Computed values

[r2SCAN meta-GGA] Ge1 La2 Ru4 Sb3 (space group P-4m2, #115): volumetric mass density = 8.873 g/cm³, average nearest-neighbor distance ⟨d_NN⟩ = 2.746 Å, cell parameter a = 4.511 Å, cell length c = 10.30 Å, mean distance between the Ru site and its first-shell neighbors = 2.594 Å
[DFT (PBEsol)] Co3 In2 Pd2 (space group C2/m, #12): volumetric mass density = 10.23 g/cm³, average nearest-neighbor distance ⟨d_NN⟩ = 2.529 Å, cell parameter a = 8.608 Å, b-axis lattice constant = 4.080 Å, cell length c = 5.735 Å, β (conventional cell) = 93.45 deg
[r2SCAN meta-GGA] Al2 Co1 Pd6 (space group Fmmm, #69) (remark: not the ground state): volumetric mass density = 9.757 g/cm³, average nearest-neighbor distance ⟨d_NN⟩ = 2.556 Å, cell parameter a = 4.050 Å, b-axis lattice constant = 10.38 Å, cell length c = 12.17 Å, average distance from the Co site to its 12 nearest neighbors = 2.666 Å
[r2SCAN meta-GGA] AgCuAl4 (space group C2/m): volumetric mass density = 5.016 g/cm³, average nearest-neighbor distance ⟨d_NN⟩ = 2.738 Å, cell parameter a = 8.735 Å, b-axis lattice constant = 3.885 Å, cell length c = 5.769 Å, β (conventional cell) = 109.1 deg
[DFT (PBEsol)] Ta2V3N5 (space group P-6m2): volumetric mass density = 10.40 g/cm³, average nearest-neighbor distance ⟨d_NN⟩ = 2.099 Å, cell parameter a = 2.815 Å, cell length c = 13.61 Å, average distance from the Ta site to its 6 nearest neighbors = 2.184 Å
[r2SCAN meta-GGA] La1 Ru1 Si2 V1 (space group I-4m2, #119): volumetric mass density = 6.379 g/cm³, average nearest-neighbor distance ⟨d_NN⟩ = 2.600 Å, cell parameter a = 4.118 Å, cell length c = 10.65 Å, average distance from the V site to its 4 nearest neighbors = 2.448 Å
[r2SCAN+D3(BJ)] HfSe2 (space group P63/mmc): volumetric mass density = 7.407 g/cm³, average nearest-neighbor distance ⟨d_NN⟩ = 2.682 Å, cell parameter a = 3.648 Å, cell length c = 13.09 Å, shortest Hf nearest-neighbor distance = 2.682 Å; vs measured: HfSe2 (P-3m1): density = 7.46 g/cm³
[r2SCAN meta-GGA] Co2 La2 Sn1 (space group R-3m, #166): volumetric mass density = 5.902 g/cm³, average nearest-neighbor distance ⟨d_NN⟩ = 2.648 Å, cell parameter a = 4.341 Å, cell length c = 26.61 Å, average distance from the Sn site to its 6 nearest neighbors = 2.577 Å
[r2SCAN meta-GGA] Cd3 Mg4 S1 Se6 (space group Cm, #8): volumetric mass density = 4.168 g/cm³, average nearest-neighbor distance ⟨d_NN⟩ = 2.559 Å, cell parameter a = 14.04 Å, b-axis lattice constant = 4.233 Å, cell length c = 12.66 Å, β (conventional cell) = 95.60 deg
[HSE06 hybrid DFT] Ba1 Na1 Nb1 O6 Pb1 (space group F-43m, #216): volumetric mass density = 6.667 g/cm³, average nearest-neighbor distance ⟨d_NN⟩ = 2.173 Å, cell parameter a = 8.215 Å, average distance from the Ba site to its 12 nearest neighbors = 2.906 Å
[r2SCAN meta-GGA] Au3Cu (space group I4/mmm): volumetric mass density = 16.82 g/cm³, average nearest-neighbor distance ⟨d_NN⟩ = 2.828 Å, cell parameter a = 3.999 Å, cell length c = 8.081 Å, shortest Au nearest-neighbor distance = 2.828 Å
[r2SCAN meta-GGA] Mg2 S2 Sn1 Te1 (space group I4/mmm, #139): volumetric mass density = 4.211 g/cm³, average nearest-neighbor distance ⟨d_NN⟩ = 2.591 Å, cell parameter a = 4.149 Å, cell length c = 16.45 Å, average distance from the Mg site to its 6 nearest neighbors = 2.852 Å
[r2SCAN meta-GGA] Al1 Cu14 Mn1 (space group P4/mmm, #123): volumetric mass density = 8.521 g/cm³, average nearest-neighbor distance ⟨d_NN⟩ = 2.534 Å, cell parameter a = 5.125 Å, cell length c = 7.209 Å, average distance from the Al site to its 12 nearest neighbors = 2.572 Å
[r2SCAN meta-GGA] Sr2IrPt3Tl4 (space group P-4m2): volumetric mass density = 12.27 g/cm³, average nearest-neighbor distance ⟨d_NN⟩ = 2.869 Å, cell parameter a = 4.507 Å, cell length c = 11.79 Å, mean distance between the Tl site and its first-shell neighbors = 2.758 Å
[r2SCAN meta-GGA] TaW2C2 (space group R-3m): volumetric mass density = 15.90 g/cm³, average nearest-neighbor distance ⟨d_NN⟩ = 2.145 Å, cell parameter a = 3.056 Å, cell length c = 22.18 Å, average distance from the W site to its 3 nearest neighbors = 2.127 Å
[r2SCAN meta-GGA] bcc In: volumetric mass density = 7.136 g/cm³, average nearest-neighbor distance ⟨d_NN⟩ = 3.262 Å, cell parameter a = 3.767 Å, average distance from the In site to its 8 nearest neighbors = 3.262 Å; vs measured: In (distorted fcc, I4/mmm): density = 7.3 g/cm³